First-principles data

The point defect Ni_Au in AuBa2 (I41/amd) (sublattice concentration 1/8) was studied in DFT (r2SCAN), where its ΔE_sub equals 2.0 eV.

Within DFT (PBEsol), the point defect Pd_Pt in L12-ordered PtFe3 (sublattice concentration 1/8) is found to have a ΔE_sub of 0.6 eV.

Within DFT (r2SCAN), Mn substituting for Ru in MgLa4Ru (F-43m) (1 in 4) is found to have a ΔE_sub of 1.5 eV.

The point defect Au_Ag in AgCo3 (P-6m2) (sublattice concentration 1/9) was studied in DFT (r2SCAN) (remark: doubtful: the cells may differ in a second way, such as a distortion that only some of them made, so their differences needn't come from the stated change), where its ΔE_sub equals -0.4 eV.